When glassy 40La2O3-35Ta2O5-25Al2O3 (mol%) is calculated with r2SCAN+rVV10 (remark: a learned potential made the glass; this method failed its lab check; its conductivities tend to be low), the 600 K thermal conductivity by the Allen-Feldman (AF) method is 0.845 W/(m K).
When glassy 68.4SnO2-26.3SiO2-5.3In2O3 (mol%) is calculated with r2SCAN+rVV10 (remark: a learned potential made the glass; this method failed its lab check; its conductivities tend to be low), the 600 K thermal conductivity by the Allen-Feldman (AF) method is 0.789 W/(m K).
When glassy 74SnO2-26SiO2 (mol%) is calculated with r2SCAN+rVV10 (remark: a learned potential made the glass; this method failed its lab check; its conductivities tend to be low), the 600 K thermal conductivity by the Allen-Feldman (AF) method is 0.764 W/(m K).
When glassy 69.3Al2O3-24.6TiO2-6.1La2O3 (mol%) is calculated with r2SCAN+rVV10 (remark: a learned potential made the glass; this method failed its lab check; its conductivities tend to be low), the 600 K thermal conductivity by the Allen-Feldman (AF) method is 1.62 W/(m K).
When amorphous Si69Ba31 oxynitride with 50% N is calculated with r2SCAN+rVV10 (remark: a learned potential made the glass; this method failed its lab check; its conductivities tend to be low), the 600 K thermal conductivity by the Allen-Feldman (AF) method is 0.757 W/(m K).
When amorphous Si52Al28Ge20 oxide is calculated with r2SCAN+rVV10 (remark: a learned potential made the glass; this method failed its lab check; its conductivities tend to be low), the 600 K thermal conductivity by the Allen-Feldman (AF) method is 0.941 W/(m K).
We ran r2SCAN+rVV10 on glassy 32.5In2O3-25.2WO3-23.8SnO2-18.5ZnO (mol%) (remark: a learned potential made the glass; this method failed its lab check; its conductivities tend to be low) and found that its 100 K thermal conductivity by the Allen-Feldman (AF) method is 0.402 W/(m K), its 150 K thermal conductivity by the Allen-Feldman (AF) method is 0.520 W/(m K), its 200 K thermal conductivity by the Allen-Feldman (AF) method is 0.600 W/(m K), its 250 K thermal conductivity by the Allen-Feldman (AF) method is 0.656 W/(m K), its 400 K thermal conductivity by the Allen-Feldman (AF) method is 0.744 W/(m K) and its 500 K thermal conductivity by the Allen-Feldman (AF) method is 0.771 W/(m K).
We ran r2SCAN+rVV10 on glassy 38.1Ta2O5-41.3HfO2-11.9La2O3-8.7Nb2O5 (mol%) (remark: a learned potential made the glass; this method failed its lab check; its conductivities tend to be low) and found that its 600 K thermal conductivity by the Allen-Feldman (AF) method is 0.836 W/(m K).
We ran r2SCAN+rVV10 on glassy 70.9Al2O3-10.9La2O3-18.2SrO (mol%) (remark: a learned potential made the glass; this method failed its lab check; its conductivities tend to be low) and found that its 100 K thermal conductivity by the Allen-Feldman (AF) method is 0.446 W/(m K), its 150 K thermal conductivity by the Allen-Feldman (AF) method is 0.667 W/(m K), its 200 K thermal conductivity by the Allen-Feldman (AF) method is 0.831 W/(m K), its 250 K thermal conductivity by the Allen-Feldman (AF) method is 0.951 W/(m K), its 400 K thermal conductivity by the Allen-Feldman (AF) method is 1.15 W/(m K) and its 500 K thermal conductivity by the Allen-Feldman (AF) method is 1.21 W/(m K).
We ran r2SCAN+rVV10 on glassy 68.1ZnO-22WO3-9.9Ga2O3 (mol%) (remark: a learned potential made the glass; this method failed its lab check; its conductivities tend to be low) and found that its 600 K thermal conductivity by the Allen-Feldman (AF) method is 0.698 W/(m K).
When glassy 81SiO2-19ZrO2 (mol%) is calculated with r2SCAN+rVV10 (remark: a learned potential made the glass; this method failed its lab check; its conductivities tend to be low), the 100 K thermal conductivity by the Allen-Feldman (AF) method is 0.429 W/(m K), the 150 K thermal conductivity by the Allen-Feldman (AF) method is 0.575 W/(m K), the 200 K thermal conductivity by the Allen-Feldman (AF) method is 0.675 W/(m K), the 250 K thermal conductivity by the Allen-Feldman (AF) method is 0.747 W/(m K), the 400 K thermal conductivity by the Allen-Feldman (AF) method is 0.878 W/(m K) and the 500 K thermal conductivity by the Allen-Feldman (AF) method is 0.927 W/(m K).
We ran r2SCAN+rVV10 on glassy 65.5SnO2-11.7In2O3-17.5SiO2-5.3Ga2O3 (mol%) (remark: a learned potential made the glass; this method failed its lab check; its conductivities tend to be low) and found that its 100 K thermal conductivity by the Allen-Feldman (AF) method is 0.411 W/(m K), its 150 K thermal conductivity by the Allen-Feldman (AF) method is 0.543 W/(m K), its 200 K thermal conductivity by the Allen-Feldman (AF) method is 0.633 W/(m K), its 250 K thermal conductivity by the Allen-Feldman (AF) method is 0.695 W/(m K), its 400 K thermal conductivity by the Allen-Feldman (AF) method is 0.793 W/(m K) and its 500 K thermal conductivity by the Allen-Feldman (AF) method is 0.823 W/(m K).
When glassy 57Ta2O5-43Al2O3 (mol%) is calculated with r2SCAN+rVV10 (remark: a learned potential made the glass; this method failed its lab check; its conductivities tend to be low), the 100 K thermal conductivity by the Allen-Feldman (AF) method is 0.352 W/(m K), the 150 K thermal conductivity by the Allen-Feldman (AF) method is 0.497 W/(m K), the 200 K thermal conductivity by the Allen-Feldman (AF) method is 0.606 W/(m K), the 250 K thermal conductivity by the Allen-Feldman (AF) method is 0.688 W/(m K), the 400 K thermal conductivity by the Allen-Feldman (AF) method is 0.830 W/(m K) and the 500 K thermal conductivity by the Allen-Feldman (AF) method is 0.878 W/(m K).
We ran r2SCAN+rVV10 on glassy 67.5SiO2-24.5B2O3-7.9P2O5 (mol%) (remark: a learned potential made the glass; this method failed its lab check; its conductivities tend to be low) and found that its 100 K thermal conductivity by the Allen-Feldman (AF) method is 0.384 W/(m K), its 150 K thermal conductivity by the Allen-Feldman (AF) method is 0.525 W/(m K), its 200 K thermal conductivity by the Allen-Feldman (AF) method is 0.628 W/(m K), its 250 K thermal conductivity by the Allen-Feldman (AF) method is 0.706 W/(m K), its 400 K thermal conductivity by the Allen-Feldman (AF) method is 0.856 W/(m K) and its 500 K thermal conductivity by the Allen-Feldman (AF) method is 0.915 W/(m K).
We ran r2SCAN+rVV10 on glassy C78H22 (2.332 g/cc) (remark: a learned potential made the glass; this method failed its lab check; its conductivities tend to be low) and found that its 600 K thermal conductivity by the Allen-Feldman (AF) method is 2.31 W/(m K).
We ran r2SCAN+rVV10 on glassy 42.9Ta2O5-45.7ZrO2-11.4BaO (mol%) (remark: a learned potential made the glass; this method failed its lab check; its conductivities tend to be low) and found that its 600 K thermal conductivity by the Allen-Feldman (AF) method is 0.907 W/(m K).
We ran r2SCAN+rVV10 on amorphous Zr44La22Si20Hf14 oxide (remark: a learned potential made the glass; this method failed its lab check; its conductivities tend to be low) and found that its 100 K thermal conductivity by the Allen-Feldman (AF) method is 0.391 W/(m K), its 150 K thermal conductivity by the Allen-Feldman (AF) method is 0.541 W/(m K), its 200 K thermal conductivity by the Allen-Feldman (AF) method is 0.649 W/(m K), its 250 K thermal conductivity by the Allen-Feldman (AF) method is 0.724 W/(m K), its 400 K thermal conductivity by the Allen-Feldman (AF) method is 0.845 W/(m K) and its 500 K thermal conductivity by the Allen-Feldman (AF) method is 0.882 W/(m K).
We ran r2SCAN+rVV10 on glassy 49.5ZrO2-25.8HfO2-17.2TiO2-7.5Lu2O3 (mol%) (remark: a learned potential made the glass; this method failed its lab check; its conductivities tend to be low) and found that its 100 K thermal conductivity by the Allen-Feldman (AF) method is 0.422 W/(m K), its 150 K thermal conductivity by the Allen-Feldman (AF) method is 0.602 W/(m K), its 200 K thermal conductivity by the Allen-Feldman (AF) method is 0.737 W/(m K), its 250 K thermal conductivity by the Allen-Feldman (AF) method is 0.833 W/(m K), its 400 K thermal conductivity by the Allen-Feldman (AF) method is 0.986 W/(m K) and its 500 K thermal conductivity by the Allen-Feldman (AF) method is 1.03 W/(m K).
When glassy Al0.54Ba0.25Si0.16Sr0.05O1.187N0.162 is calculated with r2SCAN+rVV10 (remark: a learned potential made the glass; this method failed its lab check; its conductivities tend to be low), the 100 K thermal conductivity by the Allen-Feldman (AF) method is 0.343 W/(m K), the 150 K thermal conductivity by the Allen-Feldman (AF) method is 0.480 W/(m K), the 200 K thermal conductivity by the Allen-Feldman (AF) method is 0.576 W/(m K), the 250 K thermal conductivity by the Allen-Feldman (AF) method is 0.646 W/(m K), the 400 K thermal conductivity by the Allen-Feldman (AF) method is 0.761 W/(m K) and the 500 K thermal conductivity by the Allen-Feldman (AF) method is 0.799 W/(m K).
We ran r2SCAN+rVV10 on amorphous Si67La19Ti14 oxide (remark: a learned potential made the glass; this method failed its lab check; its conductivities tend to be low) and found that its 100 K thermal conductivity by the Allen-Feldman (AF) method is 0.374 W/(m K), its 150 K thermal conductivity by the Allen-Feldman (AF) method is 0.502 W/(m K), its 200 K thermal conductivity by the Allen-Feldman (AF) method is 0.590 W/(m K), its 250 K thermal conductivity by the Allen-Feldman (AF) method is 0.655 W/(m K), its 400 K thermal conductivity by the Allen-Feldman (AF) method is 0.770 W/(m K) and its 500 K thermal conductivity by the Allen-Feldman (AF) method is 0.813 W/(m K).
When glassy 79.5ZnO-20.5In2O3 (mol%) is calculated with r2SCAN+rVV10 (remark: a learned potential made the glass; this method failed its lab check; its conductivities tend to be low), the 600 K thermal conductivity by the Allen-Feldman (AF) method is 0.863 W/(m K).
When glassy Ge22Se78 is calculated with r2SCAN+rVV10 (remark: a learned potential made the glass; this method failed its lab check; its conductivities tend to be low), the 600 K thermal conductivity by the Allen-Feldman (AF) method is 0.134 W/(m K).
When glassy Sb55In13Se32 is calculated with r2SCAN+rVV10 (remark: a learned potential made the glass; this method failed its lab check; its conductivities tend to be low), the 100 K thermal conductivity by the Allen-Feldman (AF) method is 0.166 W/(m K), the 150 K thermal conductivity by the Allen-Feldman (AF) method is 0.174 W/(m K), the 200 K thermal conductivity by the Allen-Feldman (AF) method is 0.178 W/(m K), the 250 K thermal conductivity by the Allen-Feldman (AF) method is 0.179 W/(m K), the 400 K thermal conductivity by the Allen-Feldman (AF) method is 0.181 W/(m K) and the 500 K thermal conductivity by the Allen-Feldman (AF) method is 0.182 W/(m K).
We ran r2SCAN+rVV10 on glassy Si11C89 (3.115 g/cc) (remark: a learned potential made the glass; this method failed its lab check; its conductivities tend to be low) and found that its 600 K thermal conductivity by the Allen-Feldman (AF) method is 2.46 W/(m K).
When glassy 74.2HfO2-18.2Nb2O5-7.5Y2O3 (mol%) is calculated with r2SCAN+rVV10 (remark: a learned potential made the glass; this method failed its lab check; its conductivities tend to be low), the 600 K thermal conductivity by the Allen-Feldman (AF) method is 0.972 W/(m K).
When glassy In19Sn11Se70 is calculated with r2SCAN+rVV10 (remark: a learned potential made the glass; this method failed its lab check; its conductivities tend to be low), the 100 K thermal conductivity by the Allen-Feldman (AF) method is 0.156 W/(m K), the 150 K thermal conductivity by the Allen-Feldman (AF) method is 0.167 W/(m K), the 200 K thermal conductivity by the Allen-Feldman (AF) method is 0.171 W/(m K), the 250 K thermal conductivity by the Allen-Feldman (AF) method is 0.174 W/(m K), the 400 K thermal conductivity by the Allen-Feldman (AF) method is 0.176 W/(m K) and the 500 K thermal conductivity by the Allen-Feldman (AF) method is 0.177 W/(m K).
When amorphous Sb24As17Se51Te8 is calculated with r2SCAN+rVV10 (remark: a learned potential made the glass; this method failed its lab check; its conductivities tend to be low), the 600 K thermal conductivity by the Allen-Feldman (AF) method is 0.158 W/(m K).
We ran r2SCAN+rVV10 on amorphous Ti59Al29Ta12 oxide (remark: a learned potential made the glass; this method failed its lab check; its conductivities tend to be low) and found that its 600 K thermal conductivity by the Allen-Feldman (AF) method is 1.33 W/(m K).
When glassy 35.3La2O3-33.1TiO2-23ZrO2-8.6Sc2O3 (mol%) is calculated with r2SCAN+rVV10 (remark: a learned potential made the glass; this method failed its lab check; its conductivities tend to be low), the 600 K thermal conductivity by the Allen-Feldman (AF) method is 0.948 W/(m K).
We ran r2SCAN+rVV10 on glassy Al0.6La0.4O0.689N0.541 (remark: a learned potential made the glass; this method failed its lab check; its conductivities tend to be low) and found that its 600 K thermal conductivity by the Allen-Feldman (AF) method is 0.950 W/(m K).
We ran r2SCAN+rVV10 on glassy 61La2O3-39Al2O3 (mol%) (remark: a learned potential made the glass; this method failed its lab check; its conductivities tend to be low) and found that its 100 K thermal conductivity by the Allen-Feldman (AF) method is 0.397 W/(m K), its 150 K thermal conductivity by the Allen-Feldman (AF) method is 0.539 W/(m K), its 200 K thermal conductivity by the Allen-Feldman (AF) method is 0.637 W/(m K), its 250 K thermal conductivity by the Allen-Feldman (AF) method is 0.704 W/(m K), its 400 K thermal conductivity by the Allen-Feldman (AF) method is 0.805 W/(m K) and its 500 K thermal conductivity by the Allen-Feldman (AF) method is 0.836 W/(m K).
We ran r2SCAN+rVV10 on glassy 37.6La2O3-22.4Al2O3-40HfO2 (mol%) (remark: a learned potential made the glass; this method failed its lab check; its conductivities tend to be low) and found that its 600 K thermal conductivity by the Allen-Feldman (AF) method is 0.840 W/(m K).